Computed values

## HfZrNb₂O₈ (No. 121)
PBEsol results
energy of mixing from HfNbO4 and ZrNbO4 in the P-4m2 structure: 0.014 meV/atom